NaTiSe₄ (P2₁/c), under biaxial strain of +1% in the (010) plane
functional: DFT-HSE06
largest Na–ligand distance in the first coordination shell: 3.649 Å
out-of-plane strain ε⊥ for the (010) orientation: -0.838 %

Rb₂Na₃Br₅ (C2/m), [001] axis strained uniaxially by -0.5%
functional: DFT-r2SCAN
largest Na–ligand distance in the first coordination shell: 3.058 Å
mean transverse normal strain: 0.147 %